Simulation summary

1. monoclinic HfO2(-111) bearing 2.3 terminal and 2.3 bridging OH groups per nm², after uptake of 3.1 HCl per nm², 1.31 nm² cell: r²SCAN+rVV10 (remark: a rebuilt layer, which a real surface needn't reach; from a provisional projection) mean H-O ICOHP for added hydrogen bonded to 1 O -8.91 eV, average H–O ICOBI of added H atoms coordinated to 1 O 0.73
2. hydroxylated bixbyite In2O3(111), with 3.4 bridging OH per nm², after adsorbing 3.4 HCl per nm², 1.78 nm² cell: r²SCAN+rVV10 (remark: a rebuilt layer, which a real surface needn't reach; from a provisional projection) mean H-O ICOHP for added hydrogen bonded to 1 O -9.02 eV, average H–O ICOBI of added H atoms coordinated to 1 O 0.76